compound & space group & system & theory & remark & result \\
\hline
orthorhombic InGa3PSb3 & Amm2 & (100) plane strained biaxially by -1.5% & HSE06 & - & onset of strong absorption (10 per μm) 2.021 eV; reflectance at 589 nm 39.26 %; refractive index at 589 nm 4.264; refractive index at 193 nm 1.156; extinction coefficient at 193 nm 2.667 \\
MgAl2TiO6 & P-3m1 & - & SevenNet-0 (machine-learned potential) & - & formation energy -2.89 eV per atom \\
monoclinic ScInC3N6 & Cm & using the YScC3N6 cell parameters & HSE06 & - & onset of strong absorption (10 per μm) 3.722 eV; reflectance at 589 nm 15.37 %; refractive index at 589 nm 2.290; extinction coefficient at 589 nm 0.000; refractive index at 193 nm 1.955; extinction coefficient at 193 nm 1.037 \\
tetragonal Pd5Ag2Te & I4mm & -2.4% axial strain in the [001] direction & optB88-vdW & - & calculated band gap 0.00 eV \\
tetragonal Sc2PdCu2 & I4/mmm & - & PET-MAD-S 1.6 (machine-learned potential) & - & shear modulus (Hill average) 45.31 GPa; Young's modulus (Hill average) 117.9 GPa; elastic constant C11 132.8 GPa; elastic constant C12 85.98 GPa; elastic constant C13 72.42 GPa; elastic constant C33 162.2 GPa \\
Au7Cu & I4/mmm & - & PET-OMat-S (machine-learned potential) & - & formation energy -0.02 eV per atom \\
trigonal NbTiMoS6 & P3m1 & - & GFN1-xTB (tight binding) & doubtful: it relaxed to a cell whose proportions differ from the given one's by over 8% & volume 16.7 Å³ per atom \\
CdSnCl6 & R-3 & - & MS0 & - & median energy of the optical transitions 8.495 eV \\